{"formula": "Pt4TiLa2Ge3", "sg": "P-4m2", "xc": "r2SCAN", "La 5d partial density of states at the Fermi level per eV per La atom": 0.78, "La 4f partial density of states at the Fermi level per eV per La atom": 0.10, "Ti 3d partial density of states at the Fermi level per eV per Ti atom": 1.34, "Pt 5d partial density of states at the Fermi level per eV per Pt atom": 0.32, "Ge 4s partial density of states at the Fermi level per eV per Ge atom": 0.042, "Ge 4p partial density of states at the Fermi level per eV per Ge atom": 0.40}